DFT results

Task: estimate the PBEsol result for Mg2CdZnO4 in P4/mmm, no. 123 (+3% biaxial strain in (001), no Poisson relaxation).
Answer: average nearest-neighbor distance ⟨dNN⟩ 2.201 Å, distance from magnesium to the closest atom in its first coordination shell 2.201 Å and longest Mg bond length in the first coordination shell 2.266 Å